monoclinic Ti$_2$Si$_2$O$_7$ (No. 12), +1.5% strain applied along the [010] axis by PBEsol => cell parameter a 6.311 Å, unit-cell edge length b 8.196 Å, unit-cell parameter c 4.771 Å, density ρ 3.629 g/cc, mean NN distance 1.702 Å, shortest center-to-vertex distance in the Ti coordination polyhedron 2.022 Å
tetragonal CdHgO$_2$ (No. 122) by r2SCAN => cell parameter a 5.160 Å, unit-cell parameter c 10.36 Å, density ρ 8.312 g/cc, mean NN distance 2.219 Å